Computed values

- Ru$_4$Sr$_2$Si$_3$Ge [Amm2, no. 38], pressurized to 7.5 GPa: HSE density of states within about 0.2 eV of the Fermi level 0.151 states/eV per atom
- SnCdO$_2$ [I$\bar{4}$2d, no. 122], at the lattice parameters of CdZnO$_2$: r2SCAN+rVV10 density of states within about 0.2 eV of the Fermi level 0.239 states/eV per atom
- VW$_2$Al$_3$ [P4/mmm, no. 123], at the lattice parameters of Ta$_3$W$_2$V: HSE density of states within about 0.2 eV of the Fermi level 0.417 states/eV per atom, spin polarisation near the Fermi level -0.14 %, largest spin moment on one atom 3.057 μB
- MoTi$_2$Ge$_2$Si$_4$ [C222, no. 21]: r²SCAN density of states within about 0.2 eV of the Fermi level 0.283 states/eV per atom
- Si2CGe [P63mc], -0.75% biaxial strain in the (0001) plane: GFN1-xTB (tight binding) density of states within about 0.2 eV of the Fermi level 0.066 states/eV per atom, energy relative to the unstrained cell 1.399 meV/atom, mean in-plane stress, positive in tension -1.702 GPa
- CaLiAl [P-62m]: r²SCAN (remark: doubtful) density of states within about 0.2 eV of the Fermi level 0.939 states/eV per atom
- Al$_2$RuCa [P4/mmm, no. 123], at the lattice parameters of CaRuGa$_2$: HSE density of states within about 0.2 eV of the Fermi level 0.290 states/eV per atom, mean Fermi velocity 6.423 10⁵ m/s
- Cu$_2$Sc [P6/mmm, no. 191], at the lattice parameters of ScZn$_2$: rSCAN density of states within about 0.2 eV of the Fermi level 0.701 states/eV per atom, mean Fermi velocity 4.525 10⁵ m/s
- CuCdSr$_4$P$_2$As$_2$ [Pm, no. 6]: TASK density of states within about 0.2 eV of the Fermi level 0.355 states/eV per atom
- B$_2$NAs [R3m, no. 160], at the lattice parameters of B$_2$NP: rVV10 density of states within about 0.2 eV of the Fermi level 0.070 states/eV per atom
- HfMoSn [I4/mmm], on the lattice of HfNbSn: BLYP density of states within about 0.2 eV of the Fermi level 0.755 states/eV per atom
- Ga$_3$NiHf$_2$ [R$\bar{3}$m, no. 166]: rMS-RPBEl density of states within about 0.2 eV of the Fermi level 0.759 states/eV per atom
- Tl2Ga2AlAs5 [R3m]: HSEsol density of states within about 0.2 eV of the Fermi level 0.015 states/eV per atom
- RuCuBi2O6 [R3]: optPBE-vdW (remark: not the ground state) density of states within about 0.2 eV of the Fermi level 0.351 states/eV per atom, spin polarisation near the Fermi level 0.83 %, largest spin moment on one atom 1.629 μB
- Ir3Si [P4/mmm]: r²SCAN density of states within about 0.2 eV of the Fermi level 1.153 states/eV per atom, mean Fermi velocity 3.532 10⁵ m/s, Drude plasma energy (mean over directions) 6.475 eV, Drude plasma energy (in the basal plane) 6.735 eV, Drude plasma energy (along c) 5.920 eV, resistivity times mean free path, ρλ (mean over directions) 5.610 10⁻¹⁶ Ω m²
- NiPdO$_2$ [R$\bar{3}$m, no. 166], +1% (0001) biaxial strain, out-of-plane dimension fixed: r2SCAN+SOC density of states within about 0.2 eV of the Fermi level 0.599 states/eV per atom, mean Fermi velocity 3.020 10⁵ m/s, energy relative to the unstrained cell 2.670 meV/atom, mean in-plane stress, positive in tension 3.927 GPa
- Ti6GaSb [Pm-3]: GGA-PBEsol density of states within about 0.2 eV of the Fermi level 1.469 states/eV per atom, shear modulus (Hill average) 51.80 GPa, Young's modulus (Hill average) 136.8 GPa, elastic constant C11 222.7 GPa, elastic constant C12 79.01 GPa, elastic constant C44 41.51 GPa
- BeCu2GeSe4 [I-42m]: r2SCAN+SOC density of states within about 0.2 eV of the Fermi level 0.039 states/eV per atom
- CrB-type ScSi [Cmcm]: HISS density of states within about 0.2 eV of the Fermi level 0.386 states/eV per atom, mean Fermi velocity 5.944 10⁵ m/s
- RuCaBa$_2$O$_6$ [I4/m, no. 87]: r²SCAN (remark: not the ground state; doubtful) density of states within about 0.2 eV of the Fermi level 0.489 states/eV per atom, spin polarisation near the Fermi level 100 %, shear modulus (Hill average) 57.44 GPa, Young's modulus (Hill average) 149.0 GPa, elastic constant C11 196.8 GPa, elastic constant C12 92.37 GPa
- niobium digermanide (NbGe$_2$) [I4/mmm, no. 139]: HISS+SOC density of states within about 0.2 eV of the Fermi level 0.231 states/eV per atom, mean Fermi velocity 9.056 10⁵ m/s
- AlCu$_2$ [Cmcm, no. 63]: GGA-PBEsol density of states within about 0.2 eV of the Fermi level 0.292 states/eV per atom, Drude plasma energy (mean over directions) 7.809 eV, resistivity times mean free path, ρλ (mean over directions) 8.205 10⁻¹⁶ Ω m²
- Zn$_3$Pt$_2$Sc [P6/mmm, no. 191], under biaxial strain of -0.5% in the (0001) plane: HSE density of states within about 0.2 eV of the Fermi level 0.495 states/eV per atom, energy relative to the unstrained cell 0.512 meV/atom, mean in-plane stress, positive in tension -1.081 GPa
- Sn$_3$PtBa [I4mm, no. 107], at the lattice parameters of BaPtGe$_3$: GGA-PBEsol density of states within about 0.2 eV of the Fermi level 0.278 states/eV per atom, Drude plasma energy (mean over directions) 4.739 eV, Drude plasma energy (in the basal plane) 5.000 eV, Drude plasma energy (along c) 4.170 eV, resistivity times mean free path, ρλ (mean over directions) 17.94 10⁻¹⁶ Ω m², resistivity times mean free path, ρλ (in the basal plane) 16.54 10⁻¹⁶ Ω m²